Task: estimate the HSE06 on r²SCAN+rVV10 geometries result for the F-on-O substitutional defect at the 180° ferroelectric domain wall parallel to (112̄0) in R3c LiNbO₃ (the Y wall, charge +1, defect at (0.625, 0.875, 0.25) of the non-polar parent's rhombohedral cell, one defect per 82 Å² of wall) (remark: not checked against measurements; uncorrected for its images' field, which can attract the wall).
Answer: binding energy to the wall (positive if they attract) 0.207 eV and size of its energy difference between the two domains 0.020 eV

Task: estimate the PBEsol on r²SCAN geometries result for Ta-site Mo in amorphous Ta₄N₅ (mean over sites) (remark: not checked against measurements; a learned potential made the glass).
Answer: substitution energy (against bulk Mo and bulk Ta) 1.34 eV

Q: What does HSE06-D3(BJ)//r²SCAN+rVV10 give for H2 adsorbed on amorphous Si3N4 with 4.3 NH2 and 4.3 NH per nm², carrying the product of RuO4 → RuO4* (with new covalent bonds) (1.16 nm² cell) (remark: not checked against measurements; one patch of a glass that a learned potential made; the precursor's own reaction is doubtful; the slab has a lower form)?
A: The molecular adsorption energy (negative if bound) is -0.10 eV.

Q: What does r2SCAN give for the Si-H pair (Si(Ga)–Hᵢ) in gallium arsenide (charge 0) (remark: such values missed their lab check; one k-point can split like atoms by about 0.3 eV)?
A: The initial-state As 3d binding-energy shift from the perfect crystal (mean over 3 atoms 2.5 Å from the defect's centre) is 0.15 eV, the initial-state As 3d binding-energy shift from the perfect crystal (one atom 3.6 Å from the defect's centre, the lower in value of 2 sorts there) is -0.19 eV and the initial-state As 3d binding-energy shift from the perfect crystal (mean over 3 atoms 3.6 Å from the defect's centre, the higher in value of 2 sorts there) is 0.00 eV.